Calculated properties

In4Se5S3 in Cm, No. 8 by HSE06+D3(BJ) => mixing energy relative to InSe2 and InS2 in the C2/m structure 12.98 meV per atom